DFT results

| compound | symmetry | system | theory | remark | result |
|---|---|---|---|---|---|
| Bi₂O₂Se | #139 | - | DFT (LDA) | - | calculated lowest direct band-gap energy E_dir 1.368 eV |
| NbSSe | #187 | substitutional molybdenum on the niobium site (next to 6 S), 1/8 substitution | DFT (LDA) | - | mean density of states in a window of roughly ±0.4 eV centred on EF 0.637 states/eV per atom |
| (001)-oriented MnP-type NiGe surface | - | t_film = 11.5 Å | RPBE | - | work function 4.06 eV |
| rock-salt SnP | - | neutral phosphorus monovacancy, supercell of 32 atoms, under phosphorus-rich conditions | revPBE | doubtful: it includes the strain energy of another functional's geometry | formation energy 0.68 eV |